First-principles data

Ir (iridium), -1.5% strain applied along the [111] axis | HSE | average DOS within approximately ±0.2 eV of the Fermi level 0.709 states/eV per atom | average Fermi velocity 9.652 10⁵ m/s
cubic Ca-Au compound CaAu5 [F-43m, cubic], lattice parameters set to SrAu5 values | r2SCAN+rVV10 (remark: doubtful) | average DOS within approximately ±0.2 eV of the Fermi level 0.323 states/eV per atom
rhombohedral WRu3C4 (tungsten ruthenium carbide) [R3m, rhombohedral] | r²SCAN | average DOS within approximately ±0.2 eV of the Fermi level 0.438 states/eV per atom
Pt6MgAl [Fm-3m] | WC | average DOS within approximately ±0.2 eV of the Fermi level 0.726 states/eV per atom
trigonal Co2Zn2Ge (cobalt zinc germanide) [P-3m1, trigonal] | AM05 (remark: doubtful: the average over energy may be far from the value at the Fermi level itself, and can even change the other way) | average DOS within approximately ±0.2 eV of the Fermi level 0.615 states/eV per atom
Ag4Li2InGa [Cmmm], on the lattice of Ag4Zn2InGa | HSE | average DOS within approximately ±0.2 eV of the Fermi level 0.267 states/eV per atom
Nb4Mo3Ru [Pmmm] | GGA-PBEsol | average DOS within approximately ±0.2 eV of the Fermi level 0.583 states/eV per atom | G_Hill 98.77 GPa | Hill Young's modulus EH 260.5 GPa | isotropic Poisson ratio (VRH) 0.319 | polycrystalline longitudinal sound velocity 6.151 km/s | transverse elastic wave velocity in the polycrystal 3.171 km/s
tetragonal TaNb3Se2 (tantalum niobium selenide) [P4mm, tetragonal], +3% biaxial strain parallel to (001), zero out-of-plane strain | TPSS | average DOS within approximately ±0.2 eV of the Fermi level 0.582 states/eV per atom
Zn8AgAu [P2/m], on the lattice of Ni8AgAu | HSE | average DOS within approximately ±0.2 eV of the Fermi level 0.201 states/eV per atom
tetragonal Zr-Ti-Pt compound Zr2TiPt [P4/mmm, tetragonal] | r2SCAN+rVV10 | average DOS within approximately ±0.2 eV of the Fermi level 0.888 states/eV per atom | average Fermi velocity 3.504 10⁵ m/s
MgScS2 [R-3m] | DFT-LDA | average DOS within approximately ±0.2 eV of the Fermi level 0.440 states/eV per atom | average Fermi velocity 4.325 10⁵ m/s
Ba2Rh2Zn [R-3m] | HSE (remark: doubtful) | average DOS within approximately ±0.2 eV of the Fermi level 0.437 states/eV per atom
hexagonal Nb-Ir compound NbIr3 [P6_3/mmc, hexagonal] | r2SCAN+rVV10 (remark: doubtful) | average DOS within approximately ±0.2 eV of the Fermi level 0.329 states/eV per atom
tetragonal Fe-Ni compound Fe5Ni [P4/mmm, tetragonal], -1.5% strain applied along the [001] axis | r²SCAN (remark: not the ground state) | average DOS within approximately ±0.2 eV of the Fermi level 0.712 states/eV per atom | spin polarization ratio near the Fermi energy -62.77 % | largest on-site spin moment 2.881 Bohr magnetons | E_strain 1.483 meV per atom | σ_uniaxial (tensile > 0) -2.413 GPa
CaYGe2 [Amm2] | HSEsol | average DOS within approximately ±0.2 eV of the Fermi level 0.444 states/eV per atom | average Fermi velocity 4.528 10⁵ m/s
orthorhombic HfZr2MoN4 (hafnium zirconium molybdenum nitride) [Pmmm, orthorhombic] | HSE | average DOS within approximately ±0.2 eV of the Fermi level 0.297 states/eV per atom
rhombohedral Hf-V-Co compound Hf2V3Co [R-3m, rhombohedral], -2% strain applied along the [11-20] axis | HSEsol | average DOS within approximately ±0.2 eV of the Fermi level 0.311 states/eV per atom | E_strain 3.073 meV per atom | σ_uniaxial (tensile > 0) -3.092 GPa
orthorhombic CLu4S2 [Cmmm, orthorhombic] | GGA-PBEsol | average DOS within approximately ±0.2 eV of the Fermi level 0.427 states/eV per atom | G_Hill 61.22 GPa | Hill Young's modulus EH 150.3 GPa | isotropic Poisson ratio (VRH) 0.228 | polycrystalline longitudinal sound velocity 4.335 km/s | transverse elastic wave velocity in the polycrystal 2.575 km/s
cubic Zr6In2N (zirconium indium nitride) [Fm-3m, cubic], lattice parameters set to Ti6In2N values | DFT-LDA | average DOS within approximately ±0.2 eV of the Fermi level 0.837 states/eV per atom
orthorhombic Ni-Ag-In compound Ni4AgIn [Cmmm, orthorhombic] | OFR2 | average DOS within approximately ±0.2 eV of the Fermi level 1.279 states/eV per atom
Heusler Co2FeGe [Fm-3m, cubic] | optB88-vdW | average DOS within approximately ±0.2 eV of the Fermi level 1.354 states/eV per atom | average Fermi velocity 1.814 10⁵ m/s | spin polarization ratio near the Fermi energy -71.01 % | largest on-site spin moment 2.843 Bohr magnetons
HfPd2Cu [P4/mmm] | r²SCAN | average DOS within approximately ±0.2 eV of the Fermi level 0.803 states/eV per atom | average Fermi velocity 2.918 10⁵ m/s
cubic V-Rh compound VRh [Pm-3m, cubic] | vdW-DF-cx+SOC | average DOS within approximately ±0.2 eV of the Fermi level 1.599 states/eV per atom | largest on-site spin moment 1.209 Bohr magnetons | largest orbital moment magnitude on any atom 0.006 Bohr magnetons
In2Al2N3As [Pm] | BLYP | average DOS within approximately ±0.2 eV of the Fermi level 0.195 states/eV per atom
A15 Ta3Au [Pm-3n], -0.5% uniaxial strain along [001] | LAK | average DOS within approximately ±0.2 eV of the Fermi level 1.237 states/eV per atom
cubic Zr-Pd-Au compound Zr2PdAu [Fm-3m, cubic] | HSE | average DOS within approximately ±0.2 eV of the Fermi level 0.973 states/eV per atom | average Fermi velocity 4.437 10⁵ m/s
orthorhombic Sr-Cd-Zn-In compound SrCdZn2In [Imm2, orthorhombic] | OFR2 | average DOS within approximately ±0.2 eV of the Fermi level 0.464 states/eV per atom
L12 Au3Cu, under +2.4% shear between [110] and [001] | HSE (remark: doubtful: the k-mesh, or the interpolation on it, may be too coarse) | average DOS within approximately ±0.2 eV of the Fermi level 0.270 states/eV per atom | average Fermi velocity 10.01 10⁵ m/s
monoclinic AsGe5W3 [C2, monoclinic] | GGA-PBEsol | average DOS within approximately ±0.2 eV of the Fermi level 0.330 states/eV per atom | G_Hill 85.04 GPa | Hill Young's modulus EH 221.3 GPa | isotropic Poisson ratio (VRH) 0.301 | polycrystalline longitudinal sound velocity 4.974 km/s | transverse elastic wave velocity in the polycrystal 2.653 km/s
Ti5Rh3 [Im-3m] | DFT-LDA | average DOS within approximately ±0.2 eV of the Fermi level 1.020 states/eV per atom
Sc4O2SbTe [P-6m2] | DFT-LDA | average DOS within approximately ±0.2 eV of the Fermi level 0.439 states/eV per atom
cubic Ti3Ge (titanium germanide) [Pm-3n, cubic] | HSE | average DOS within approximately ±0.2 eV of the Fermi level 1.167 states/eV per atom